1. hydroxylated α-cristobalite SiO₂(101) (4.9 OH/nm², single silanols), etch step (*O)SiF2(CH3) + HF(g) → *OH + SiF3(CH3)(g) (HF breaking the last Si-O back bond), simulation cell of 1.63 nm²: r2SCAN+rVV10 length of the new O-H bond in the product 0.97 Å